rVV10 predicts that the $\mathrm{Zr_{Mo}}$[0] defect in MoSe$_4$Zr (P$\bar{6}$m2, #187) (24-atom supercell, elemental reference states) has a defect formation enthalpy ΔH$_f$ of -1.49 eV.
HSE06@PBE gives Cd$_4$S$_3$Se (P3m1, #156) a calculated E$_g$ (direct) of 1.552 eV.
CHGNet 0.3.0 (machine-learned potential) predicts that ilmenite NiO$_3$Ti has a bulk modulus of 147 GPa.
r²SCAN predicts that Mg$_2$O$_4$Sn (Pbam, #55) has a ΔH$_f$ of -2.47 eV per atom.